First-principles data

At the r2SCAN+D3(BJ) level, monoclinic Zn₄SbP₃Cl₄ (Cm) shows a mean distance between the chlorine site and the 2 closest atoms of 2.300 Å.